{"compound": "amorphous ternary oxide containing gallium and zinc in a mole ratio of 1 to 5", "system": "O atom (of a hydroxyl; neighbours Zn at 2.05 Å (which has 4 O), Zn at 2.13 Å (4 O), Zn at 2.47 Å (5 O); H at 0.965 Å; 0.97 Å from the defect) at interstitial H (charge -1; as a hydroxyl; nearest metals Zn at 2.4 Å, Zn at 2.6 Å, Zn at 2.7 Å, Zn at 2.7 Å and Zn at 2.7 Å)", "method": "HSE06 ΔSCF on r2SCAN geometries", "remark": "a learned potential made the glass; metals trap two of the electrons, and in HSE06 such forms are almost never as stable as charge +1; includes a lasting rearrangement of the glass; without the cell's charged background, about 0.2 eV higher per unit of positive charge", "oxygen 1s core-level binding energy minus its mean value in the film without defects [eV]": 0.76}
{"compound": "Al2O3 on In-terminated InP(001)", "system": "In atom (bonded to 1 O at 2.07 Å and 2 P at 2.46 to 2.55 Å; 0.0 Å from the defect's centre; 0.9 Å into the InP from the interface) at an In dangling bond (backed by two P and one O) (charge +1; 0.9 Å into the InP from the interface) in a stack", "method": "PBEsol ΔSCF on HSE06 geometries", "remark": "atoms' shifts narrowly missed their lab check; one small model of the interface; includes a wider rearrangement of the stack", "In 3d core-level shift relative to the same atom in the defect-free structure [eV]": 0.79, "In 3d binding-energy shift excluding final-state screening, vs. the same atom with no defect [eV]": 0.99, "screening part of the defect-induced In 3d core-level shift (same atom, with vs. without the defect) [eV]": -0.20}
{"compound": "interstitial Ga near the interface of amorphous HfO2 on amorphous In3GaZn2O8", "system": "0.1 Å into the amorphous HfO2 from interface 2, bonded to 5 O at charge +3", "method": "HSE06 hybrid DFT", "remark": "one site in one model", "net spin polarization N↑ − N↓ in charge state +3 [μ_B]": 0.00, "shortest bond distance from the Ga atom, to a neighbouring O, charge state +3 [Å]": 1.813, "IAO charge of the Ga atom, charge state +3 [e]": 0.99}
{"compound": "Ir(111), with a quarter layer of O in fcc hollows (2×2)", "system": "band of the skeletal bend at CH bonded to two C and Ir (the 2nd highest in wavenumber of 4 such; one mode per cell) at the reacting site after the step RuCp2 → Ru(C5H5)* + C5H5*, 1.0 nm² cell", "method": "DFT (PBEsol)", "remark": "such values missed their lab check in r2SCAN+rVV10; the product may have lower forms", "harmonic vibrational frequency [cm-1]": 632}
{"compound": "GaN (gallium mononitride)", "space_group": "P63mc, #186", "system": "recoiling Ga atom, wurtzite-type, 192-atom supercell at 0 K, one trajectory, recoil atom 4-fold coordinated by N, launched with 29.7 eV along [0.91 -0.22 -0.69 -1], 48° from head-on with a bonding partner, N atom 4.5 Å along the launch line and 0.9 Å off it", "method": "r2SCAN molecular dynamics", "recoil atom displacement after 59.61 fs [Å]": 3.37, "recoil atom displacement after 87.02 fs [Å]": 3.43, "recoil atom displacement after 129.04 fs [Å]": 3.50, "recoil atom displacement after 195.19 fs [Å]": 3.49, "recoil atom displacement after 291.45 fs [Å]": 3.96, "recoil atom displacement after 433.42 fs [Å]": 4.56}
{"compound": "In(OH)2(H2O)-PH2 + H2O2 reaction in water (In–P bond oxidation, cluster model of InP)", "system": "stepwise oxidation mechanism, 2 additional explicit waters, etchant concentration 1 mol/L", "method": "r2SCAN-D4/SMD//B3LYP-D4", "remark": "this method missed its lab check; B3LYP-D4 and ωB97M-V disagree, so the saddle may be misplaced; the metal has fewer neighbors than in many solids, so may react far more easily than its film; the metal may hold too few waters; ωB97M-V's barriers on metals are below measured ones", "Gibbs energy of activation at 25 °C taken as the largest increase from the reactants or any preceding minimum [kJ mol⁻¹]": 72.5, "log10 of the Eyring rate constant per bond (s⁻¹) at 25 °C and 1 M etchant": 0.1}
{"compound": "polar orthorhombic hafnium dioxide", "space_group": "Pca21, #29", "system": "In_Hf, spin-polarized, total moment 1 μB at charge state 0 and 0 μB at charge state -1", "method": "r2SCAN meta-GGA", "remark": "the same atoms are lower as another defect", "total mass-weighted distortion ΔQ (0/-1) [amu^½ Å]": 2.50, "maximum atomic displacement between charge states 0 and -1 [Å]": 0.12}
{"compound": "orthorhombic Hf0.5Zr0.5O2(100) on amorphous SiO2", "system": "O atom (bonded to 2 Si at 1.65 to 1.86 Å, 1 La at 2.46 Å and 1 Hf at 2.58 Å; bonded to the added La; 0.5 Å into the amorphous SiO2 from the interface) at an O vacancy with 2 La in place of Hf and Zr beside it (charge -2; 0.8 Å into the orthorhombic Hf0.5Zr0.5O2 from the interface) in a stack", "method": "r2SCAN ΔSCF on HSE06 geometries", "remark": "atoms' shifts narrowly missed their lab check; one small model of the interface; the alloy is an ordered stand-in; includes this model's interface dipole", "O 1s binding-energy shift relative to the defect-free orthorhombic Hf0.5Zr0.5O2 mean line [eV]": 0.89}